First-principles data

## monoclinic cesium tetrachloromanganate(II) (Cs$_{2}$MnCl$_{4}$) [C2/m, no. 12], neutral manganese self-interstitial (Mn$_\text{i}$), 28-atom simulation cell
DFT-PBEsol results
maximum host-atom displacement Δr$_{max}$: 1.185 angstrom

## CuNiO2 [I4122]
hybrid DFT (HSE06) results
V/N: 10.3 Å3/atom

## tetragonal NbNiAl$_{2}$(110) slab [P4/mmm, no. 123], film thickness 6.0 Å
r²SCAN+rVV10 results
work function Φ: 4.58 eV

## orthorhombic CoNiInSb [Pmma, no. 51]
DFT-PBEsol results
a-axis length: 4.977 angstrom
lattice constant b: 3.951 angstrom
lattice parameter c: 6.806 angstrom

## Nb5Mo4Cu [P4/mmm], (101) surface, 9.4 Å film
DFT (LDA) results
density of states N(E) averaged over approximately E$_{F}$ ± 0.2 eV: 1.051 states/eV per atom

## VSbO5 [C2/c], neutral Sb-on-V antisite, 28-atom cell, from the pure elements
N12 results
remark: doubtful: it includes the strain energy of another functional's geometry
formation enthalpy: 4.08 eV

## Ca4N2BrI [R-3m], (11-20) surface, 9.3 Å film
DFT-PBEsol results
E$_{vac}$ − E$_{CBM}$: 2.17 eV

## triclinic Bi$_{4}$Ta$_{2}$O$_{11}$ [P$\bar{1}$, no. 2], zinc dopant on a bismuth site (ZnBi) (site 3 of 4), site fraction 1/8
DFT-PBEsol results
total magnetization of the cell: 1 μB
maximum local spin moment: 0.141 μB

## orthorhombic dimolybdenum nitride (Mo$_{2}$N) [Pmmn, no. 59], neutral molybdenum vacancy (VMo) (14-fold site), N-rich limit, 24-atom supercell
DFT (r2SCAN) results
formation enthalpy: 2.51 eV

## Au5Ag4 [I4/mmm], Cu substituting for Au (next to 4 Ag and 8 Au), 1 in 15
DFT-PBEsol results
substitutional energy: 0.19 eV

## ScAl5N6 [P3m1], Ge substituting for Al (site 1 of 5), 1 in 20
DFT-PBEsol results
remark: doubtful: the moment doesn't fit the electron count, so bands are partly filled on this k-mesh
total magnetization of the cell: 0.875 μB
maximum local spin moment: 0.080 μB

## orthorhombic CaPdP [Pmc2$_{1}$, no. 26]
MACE-MPA-0 (machine-learned potential) results
V/N: 20.1 Å3/atom

## monoclinic La$_{2}$Pd$_{4}$Pt$_{2}$Ga [C2/m, no. 12]
hybrid DFT (HSE06) results
remark: doubtful: it includes the strain energy of another functional's geometry
E$_{f}$: -1.05 eV per atom

## tetragonal Cs$_{2}$IrFCl$_{5}$(100) slab [I4mm, no. 107], film thickness 7.1 Å
SevenNet-0 (machine-learned potential) results
surface energy σ: 0.08 J/m^2

## monoclinic niobium oxide dibromide (NbOBr$_{2}$) [C2, no. 5], two-dimensional structure, 2 ML
HISS results
ionization potential (IP): 6.74 eV

## monoclinic In$_{8}$Te$_{2}$Se$_{3}$S$_{3}$ [Cm, no. 8], two-dimensional structure, 1L
r²SCAN+D3(BJ)-ATM results
remark: doubtful
ionization potential (IP): 5.72 eV

## orthorhombic SrTcO$_{3}$ [Imma, no. 74], neutral oxygen vacancy (VO) (4-fold site), 30-atom cell, μ$_{i}$ = μ$_{i}$(pure element)
vdW-DF-cx results
remark: doubtful: it includes the strain energy of another functional's geometry
formation enthalpy: 4.39 eV

## hexagonal CaHf$_{3}$N$_{4}$ [P6$_{3}$/mmc, no. 194], neutral hafnium self-interstitial (Hf$_\text{i}$), 48-atom cell, μ$_{i}$ = μ$_{i}$(pure element)
DFT-PBEsol results
formation enthalpy: 6.82 eV

## orthorhombic HfZr$_{2}$TiN$_{2}$ [Amm2, no. 38], oxygen dopant on a nitrogen site (ON) (next to 2 Hf, 2 Ti and 2 Zr), site fraction 1/8
vdW-DF results
remark: doubtful: it includes the strain energy of another functional's geometry
substitutional energy: -1.36 eV

## NiSO4 [Cmcm], neutral S interstitial, 48-atom cell, from the pure elements
DFT-PBEsol results
remark: not the ground state
formation enthalpy: 3.74 eV

## hexagonal TiMo$_{2}$TaS$_{8}$ [P$\bar{6}$m2, no. 187], iron dopant on a molybdenum site (FeMo), site fraction 1/6
rVV10 results
a-axis length: 3.291 angstrom
lattice parameter c: 24.38 angstrom
mean dopant-site bond length (CN = 6): 2.358 angstrom
relative change in volume per atom: -0.652 %

## C15 TiCo$_{2}$, hafnium dopant on a titanium site (HfTi), site fraction 1/8
SG4 results
density of states N(E) averaged over approximately E$_{F}$ ± 0.4 eV: 1.382 states/eV per atom

## TiCrAs [P-62m]
SOGGA results
density of states N(E) averaged over approximately E$_{F}$ ± 0.4 eV: 0.740 states/eV per atom

## orthorhombic W$_{2}$Ir$_{5}$Pt [Amm2, no. 38], neutral platinum vacancy (VPt), 32-atom simulation cell
r²SCAN-L results
density of states N(E) averaged over approximately E$_{F}$ ± 0.4 eV: 0.632 states/eV per atom

## monoclinic Cd$_{2}$HgZn$_{2}$S$_{5}$(010) slab [Cm, no. 8], film thickness 4.0 Å
r²SCAN+D3(BJ)-ATM results
E$_{vac}$ − E$_{CBM}$: 3.71 eV

## tetragonal HfTa$_{2}$Si$_{2}$ [P4/mbm, no. 127]
DFT (LDA) results
calculated bandgap: 0.00 eV

## Mo3S5Te, neutral Mo vacancy (next to 5 S and 1 Te) in a sheet, 27-atom cell
DFT-PBEsol results
thickness excluding van der Waals radii: 3.532 angstrom
mean outward displacement of first-shell atoms from the defect site: -0.068 angstrom
maximum host-atom displacement Δr$_{max}$: 0.606 angstrom

## rhombohedral ScInSe$_{2}$(11$\bar{2}$0) slab [R$\bar{3}$m, no. 166], film thickness 5.8 Å
DFT (LDA) results
E$_{vac}$ − E$_{CBM}$: 4.15 eV

## BaSnBi$_{2}$, (001)-oriented slab, about 9 Å thick, orientation given in the ordered crystal's axes, with arsenic in place of the outermost bismuth
PBEsol+D3(BJ) results
remark: doubtful: the cells may differ in a second way, such as a distortion that only some of them made, so their differences needn't come from the stated change
work function Φ: 3.79 eV

## Hf6VC7 [C2/m], neutral C vacancy (site 2 of 4), 42-atom cell
PBEsol+DMFT results
largest lasting magnetic moment of any d shell in the paramagnetic regime: 0.164 μB
largest instantaneous d-electron local moment: 1.745 μB

## Y4Co4Ga [C2/m], neutral Co vacancy (10-fold site), 27-atom cell, from the pure elements
DFT-PBEsol results
formation enthalpy: 0.87 eV

## trigonal Rb$_{2}$LiTiCl$_{6}$ [P$\bar{3}$m1, no. 164]
hybrid DFT (HSE06) results
remark: doubtful
calculated largest E$_{g}$ near the Fermi energy: 2.565 eV